Calculated properties

r2SCAN predicts that CdLi2Te2 (P21/m, no. 11) (under 1.5 GPa) has a first-shell Te bond distance (max.) of 3.345 Å and a volume strain εV of -7.266 %.
r2SCAN predicts that ZnRh4Sc2Ge (R-3m, no. 166) has a K0 of 180 GPa.
r2SCAN+D3(BJ) gives C6HBr2N3O6 (C2, no. 5) (under 3 GPa) a lowest zone-centre optic mode frequency (negative when imaginary) of 51.53 cm-1.
SOGGA gives Mn3Ni5 (Cmmm) (+2% uniaxial strain along [010], other dimensions held) a density of states within about 0.2 eV of the Fermi energy of 0.813 states/eV per atom, a spin polarisation in the vicinity of the Fermi level of 15.58 % and a largest atomic spin magnetic moment of 3.332 μB.
PET-OMat-S (machine-learned potential) predicts that CoPd2NbSi4 (Pm, no. 6) (remark: without LO-TO splitting) has a highest optical phonon frequency at Γ of 434 cm-1.
PET-OMat-S+D3(BJ) (machine-learned potential) predicts that Sr2Ca2AsBiO (I4mm, no. 107) (biaxially strained by +3% in the (110) plane) has an E(ε) − E(0) of 15.40 meV atom⁻¹ and an average in-plane normal stress (+ tensile, − compressive) of 2.936 GPa.
HSE06 gives thortveitite-type Mg2As2O7 (C2/m, no. 12) a conduction-band effective mass of 0.41 mₑ.
BEEF-vdW predicts that NaCoBa2N (P4/mmm, no. 123) has a density of states within about 0.2 eV of the Fermi energy of 0.573 states/eV per atom, a modulus of rigidity (Hill average) of 21.25 GPa, a Hill-averaged Young's modulus of 54.00 GPa, a C11 of 70.74 GPa, a C12 of 7.41 GPa and a C13 of 16.13 GPa.